Calculated properties

cesium potassium palladium hydride CsKPdH6 (No. 216) | HSE06 hybrid DFT | bulk modulus 14 GPa
intermetallic Pd5Ag3 (No. 65) | DFT (PBEsol) | bulk modulus 168 GPa